Calculated properties

Formula & Case & Functional & Remark & Shortest Ni-Ni internuclear distance in the cluster [Å] & Distance to the nearest surface O atom [Å] & sum of the Bader charges of the cluster atoms [e] & sum of the Hirshfeld spin moments of the cluster atoms [μB] & Cluster–support adhesion energy, E$_{adh}$ (gas-phase cluster fixed in the adsorbed geometry as reference, positive for binding) [eV] \\
\hline
cluster of 6 Ni atoms on the bare RuO$_{2}$(110) surface & lowest in energy among the heaped or upright isomers & PBEsol & the slab's magnetism may be an artefact & 2.25 & 1.83 & 2.03 & 4.0 & 10.92 \\